Simulation summary

crystal	space group	method	density [g/cm³]	mean nearest-neighbour distance [angstrom]	unit-cell parameter a [angstrom]	c lattice constant [angstrom]	average distance from Mg to its 12 nearest neighbors [angstrom]	average distance from Ca to its 12 nearest neighbors [angstrom]
Al$_6$MgCa$_2$C$_6$	#162	DFT (r2SCAN)	2.994	2.149	5.945	6.133	2.801	2.812